First-principles data

harmonic transition-state theory on RPBE//rev-vdW-DF2 run on the reaction Mo(CH2CHCH2)Cp(CO)2* → Mo(CH2CHCH2)Cp(CO)* + CO* on Mo(111) (remark: an adsorbate's ring lies on the surface, and has nearly left its metal) finished: 300 °C reverse rate constant per site at unit coverages, log10(k/s⁻¹) = 3.6
RPBE run on cubic Ni (Fm-3m), migration of the phosphorus interstitial, ferromagnetic phase, highest saddle-point configuration of the 3D diffusion pathway, 6 Ni in the first shell of P finished: nearest P–Ni separation = 1.95 Å, P offset from the nearest ideal Ni position = 1.27 Å, jump length λ of the phosphorus atom = 2.51 Å
PBEsol + Kubo-Greenwood run on cubic Ir (Fm-3m), randomly distributed substitutional Pd on Ir sites, defect-to-lattice-site ratio 12.0:100, frozen ions, orientationally averaged (remark: spin-orbit coupling, which is left out, would probably raise it) finished: ρ_res = 15.1 μΩ·cm, residual resistivity per unit defect concentration = 1.3 μΩ cm per % of sites
optB88-vdW//rev-vdW-DF2 run on elementary step CHCHC* → CCHC* + H* on the Si-terminated (210) surface of HfSi (cell with b < c < a) (remark: not checked against measurements) finished: Δ_rE for separately adsorbed species = 0.61 eV
r²SCAN run on non-crystalline In-Ga oxide of metal composition In:Ga = 1:2, O atom (bonded to 1 In and 1 Ga; 2.70 Å from the defect) at interstitial H (charge -1; as a hydroxyl; nearest metals Ga at 2.4 Å, Ga at 2.5 Å, Ga at 2.6 Å, Ga at 2.6 Å and In at 2.8 Å) (remark: not checked against measurements; a learned potential made the glass; metals trap two of the electrons, and in HSE06 such forms are almost never as stable as charge +1; includes a lasting rearrangement of the glass; without the cell's charged background, about 0.2 eV higher per unit of positive charge; with the core hole its sign may differ) finished: ΔE_B(O 1s, initial state) with respect to the pristine-film O average = -1.29 eV, ΔE_B(O 1s, initial state) with respect to the same site in the defect-free cell = -0.33 eV
HSE run on HfZrO4 (Pc), Ta on Hf's site next to interstitial H, net spin 1 μB at charge -1 and 0 μB at charge -2, in a metastable form at charge -2 (remark: a lower electronic state was found; the host also self-traps holes; such values missed their lab check) finished: PL FWHM (0 K, hole capture, initial charge -2) = 0.49 eV
r2SCAN+rVV10 run on fluorinated (111)-oriented bixbyite Y2O3 surface with 3.1 μ-F per nm², surface O atom (bonded to H and 3 Y; 0.5 Å below the adsorbate-free surface's top heavy atom) beside reacted acetic acid (split into C2H3O2 (on Y) and H (on O)), adsorbed at an areal density of 0.52/nm² (remark: other products may be lower) finished: internuclear distance of the oxygen-hydrogen bond = 0.96 Å, minimum O–Y bond length = 2.34 Å, O-Y bond length (max) = 2.46 Å
GGA-PBEsol run on wurtzite Al0.75Sc0.25N with Mg on 2.08% of the cation sites and Zr on 2.08% of the cation sites, stress-free, one quasi-random Al34Sc12ZrMgN48 cell (remark: the same calculation in HSE06 missed its lab check) finished: calculated E_gap (counting any defect levels) = 3.4 eV
optB86b-vdW on r2SCAN geometries run on cubic RuTi intermetallic (Pm-3m), vacancy-mediated cadmium diffusion, on the Ti sublattice, in a pair with one Ti vacancy (remark: not checked against measurements; an upper bound; activation energies built on it missed their lab check) finished: migration barrier in all three dimensions = 2.51 eV, peak energy of the highest impurity–vacancy exchange step, measured from the most strongly bound impurity–vacancy pair = 2.23 eV
DD-RSH-CAM run on cristobalite-like GeSe2 (I-42d), cadmium substitutional on germanium (Cd_Ge) (remark: a further charge may be stable) finished: q_max (stable charge states) = 0.00 e, minimum stable charge q_min = -2 e
r2SCAN+rVV10 run on clean strained Si(001)-(2×1), ε_∥ = −1.5%, neutral N atom on Si's site, cell cross-section 2.29 nm² parallel to the surface (remark: this method missed its lab check; includes a rearrangement of the surface) finished: layer-9-to-top-layer segregation energy, negative values favour segregation = -2.33 eV, energy of the atom in the third layer between the dimer rows relative to the ninth layer = 0.09 eV, third-layer segregation energy under a dimer row, referenced to the ninth layer, negative if favourable = -1.37 eV, segregation energy to the 4th atomic layer from the 9th, between the dimer rows (negative = energetically favored) = 0.03 eV, ΔE_seg (L9 → L4, sub-dimer-row site), <0 favourable = -1.53 eV, ΔE(9→6), negative when favorable = 0.02 eV
HSE run on α-Al2O3, gallium-gallium pair (Ga_Al–Ga_Al), charge +1, spin 1/2, about C1 symmetry, nucleus: O with 2 Al at 1.86 to 1.91 Å and 1 Ga at 2.15 Å, with the most spin finished: Fermi contact hyperfine coupling a_iso of ¹⁷O = -48.5 MHz, electron–nuclear dipolar coupling constant T for ¹⁷O (A∥ = A_iso + 2T) = -102 MHz, eQV_zz/h at the ¹⁷O nucleus = -11.3 MHz, EFG asymmetry (V_xx − V_yy)/V_zz = 0.24, Voronoi spin population of the atom = 0.650 electrons, site-projected net spin of s character (PAW sphere) = 0.011 electrons